Calculated properties

Compound & Space group & Theory & Result & experiment \\
\hline
LaCe2YS4 & P2/m & r²SCAN & number of electrons in occupied 4d states per Y atom 2.0; number of electrons in occupied 3p states per S atom 4.5; sulfur 3p band centre (filled states only, Fermi level at zero) -4.89 eV & - \\
CaYCuGa & F-43m & r²SCAN & bulk modulus B 59 GPa & - \\
Y2AuGe3 & Fmmm & r²SCAN & formation energy from the elements -0.74 eV/atom & - \\
SrSnO3 & C2/c & r²SCAN & computed band gap 3.02 eV & SrSnO3 (perovskite, Pnma): optical gap = 4.06 eV \\
La2Rh2In & Immm & r²SCAN & lightness (L*) 75; a* value 2; CIELAB b* (+ yellow, − blue) 0.00; colour coordinate C* (CIELAB) 2 & - \\
AlNpO3 & R-3c & r²SCAN & atomic volume 10.6 Å3/atom & - \\
Mg3InGa2 & P4/mmm & r²SCAN & average net Bader charge per Mg atom 1.49 e; average net Bader charge per In atom -1.22 e; average net Bader charge per Ga atom -1.63 e & - \\
TaMo3BeB3 & Amm2 & r²SCAN & unscreened free-electron (Drude) plasma energy 5.37 eV; lowest principal unscreened plasma frequency 4.79 eV; fraction of incident sunlight absorbed by an opaque specimen 41 %; visible light transmittance of a 10 nm film 25 %; energy width ΔE of the hyperbolic window 0.00 eV; average imaginary part of the interband relative permittivity (800–2500 nm) 34 & - \\